Computed values

formula  case  method  remark  result
Si3Ge (P-4m2) with Ga on 4.17% of the Si sites (1.5×10²¹ cm⁻³)  ordered alloy, periodic array of neutral dopants, site beside 2 Si and 2 Ge, at the undoped r2SCAN lattice, site symmetry mm2, no spin-orbit coupling  HSE06 on r2SCAN geometries  not checked against measurements; another form is close in energy, and other methods may prefer it  Fermi level below the valence band edge (undoped host with as many holes in jellium) 0.434 eV
SiGe (F-43m) with B on 6.25% of the Ge sites (1.5×10²¹ cm⁻³)  ordered alloy, periodic array of neutral dopants, at the undoped r2SCAN lattice, no spin-orbit coupling  r2SCAN meta-GGA  not checked against measurements  Fermi level below the valence band edge (undoped host with as many holes in rigid bands) 0.451 eV; density of states at the Fermi level (undoped host with as many holes in rigid bands) 5.5e+21 per eV per cm³